Calculated properties

r²SCAN+rVV10 with HSE06 band edges gives the NbRuSb(100)/tetragonal BaTiO<sub>3</sub>(100) heterointerface an E<sub>v</sub>(NbRuSb) - E<sub>v</sub>(BaTiO<sub>3</sub>) of 2.71 eV and an E<sub>c</sub>(NbRuSb) - E<sub>c</sub>(BaTiO<sub>3</sub>) of 0.42 eV.

r²SCAN+rVV10 with HSE06 band edges gives the SrCaSn(101)/ZnGeN<sub>2</sub>(100) heterointerface an E<sub>v</sub>(SrCaSn) - E<sub>v</sub>(ZnGeN<sub>2</sub>) of 1.57 eV and an E<sub>c</sub>(SrCaSn) - E<sub>c</sub>(ZnGeN<sub>2</sub>) of -1.07 eV.

r²SCAN+rVV10 with HSE06 band edges predicts that the CrN(100)/InN(11-20) heterointerface has an E<sub>v</sub>(CrN) - E<sub>v</sub>(InN) of 0.49 eV and an E<sub>c</sub>(CrN) - E<sub>c</sub>(InN) of 1.43 eV.

r²SCAN+rVV10 with HSE06 band edges predicts that P42/mnm TiO2(101) on P21/c SrNb2O6(101) has an E<sub>v</sub>(TiO<sub>2</sub>) - E<sub>v</sub>(SrNb<sub>2</sub>O<sub>6</sub>) of 1.28 eV and an E<sub>c</sub>(TiO<sub>2</sub>) - E<sub>c</sub>(SrNb<sub>2</sub>O<sub>6</sub>) of 0.15 eV.

r²SCAN+rVV10 with dielectric-dependent hybrid r²SCAN band edges gives the InSb(110)/InGaSb<sub>2</sub>(100) [zincblende (110)] heterointerface, coincidence cell 3 (remark: this method missed its lab check) an E<sub>v</sub>(InSb) - E<sub>v</sub>(InGaSb<sub>2</sub>) of -0.05 eV and an E<sub>c</sub>(InSb) - E<sub>c</sub>(InGaSb<sub>2</sub>) of -0.04 eV.

r²SCAN+rVV10 with HSE06 band edges predicts that the RuGa<sub>2</sub>(111)/cubic La<sub>2</sub>O<sub>3</sub>(110) heterointerface has an E<sub>v</sub>(RuGa<sub>2</sub>) - E<sub>v</sub>(La<sub>2</sub>O<sub>3</sub>) of 3.94 eV and an E<sub>c</sub>(RuGa<sub>2</sub>) - E<sub>c</sub>(La<sub>2</sub>O<sub>3</sub>) of -0.38 eV.

r²SCAN+rVV10 with HSE06 band edges gives Pnma YFeO3(001) on R3c BiFeO3(11-20) an E<sub>v</sub>(YFeO<sub>3</sub>) - E<sub>v</sub>(BiFeO<sub>3</sub>) of 0.01 eV and an E<sub>c</sub>(YFeO<sub>3</sub>) - E<sub>c</sub>(BiFeO<sub>3</sub>) of 0.26 eV.

r²SCAN+rVV10 with HSE06 band edges gives F-43m BeS(110) on Pm-3m KZnF3(110) an E<sub>v</sub>(BeS) - E<sub>v</sub>(KZnF<sub>3</sub>) of 2.54 eV and an E<sub>c</sub>(BeS) - E<sub>c</sub>(KZnF<sub>3</sub>) of 0.24 eV.